First-principles data

amorphous InGaZnO4, O atom (bonded to 1 In and 2 Ga; 2.86 Å from the defect) at interstitial H (charge -1; as H on metal; nearest metals Zn at 1.7 Å, Ga at 1.7 Å, Ga at 3.1 Å, In at 3.4 Å and In at 3.4 Å) | LAK on r2SCAN geometries (remark: such values missed their lab check; a learned potential made the glass; usually not the lowest form at this charge; includes a lasting rearrangement of the glass) | quadrupole coupling C_Q of ¹⁷O -3.49 MHz
amorphous In-Ga-Zn-O (In:Ga:Zn = 1:1:2), O atom (bonded to 2 Ga and 1 Zn; 2.03 Å from the defect) at an O vacancy holding one H (charge -1; as H on metal; the missing O was bonded to 2 Ga and 1 Zn; nearest metals In at 1.8 Å, Zn at 2.1 Å, Ga at 2.7 Å, In at 3.0 Å and Ga at 3.1 Å) | HSE06 on r2SCAN geometries (remark: such values missed their lab check; a learned potential made the glass; it may ionize in a larger cell; metals trap two of the electrons, and in HSE06 such forms are almost never as stable as charge +1) | quadrupole coupling C_Q of ¹⁷O 4.17 MHz
amorphous In-Ga-Zn-O (In:Ga:Zn = 2:1:2), O atom (bonded to 1 In and 2 Zn; 3.38 Å from the defect) at an O vacancy (charge +2; the missing O was bonded to 1 In and 3 Zn; nearest metals Zn at 1.8 Å, Zn at 2.7 Å, In at 3.1 Å, Zn at 3.5 Å and Ga at 3.6 Å) | DFT (r2SCAN) (remark: such values missed their lab check; a learned potential made the glass; includes a lasting rearrangement of the glass) | quadrupole coupling C_Q of ¹⁷O 3.71 MHz | field-gradient asymmetry η 0.88
amorphous In-Ga-Zn-O (In:Ga:Zn = 4:2:3), O atom (bonded to 3 In and 1 Ga; 3.48 Å from the defect) at an O vacancy (charge +2; the missing O was bonded to 3 In; nearest metals In at 2.3 Å, In at 2.4 Å, In at 2.7 Å, Ga at 3.0 Å and Zn at 3.1 Å) | DFT (r2SCAN) (remark: such values missed their lab check; a learned potential made the glass; includes a lasting rearrangement of the glass; the sign means little, as η is near 1) | quadrupole coupling C_Q of ¹⁷O 2.05 MHz | field-gradient asymmetry η 0.97